DFT results

Q: What does r2SCAN+U give for CdCrO4 (Pmn21)?
A: The ρ is 4.69 g cm⁻³.
Experiment gives CdCrO4 (orthorhombic, Cmcm) a density of 4.5 g/cm³ (298 K).

Q: What does r2SCAN give for Hf2Zr2TiC3N2 (P-6m2)?
A: The ρ is 9.00 g cm⁻³, the energy above the convex hull of competing phases is 111 meV per atom, the cohesive energy per atom is 7.46 eV/atom and the total density of states (TDOS) at EF is 0.24 per eV per atom.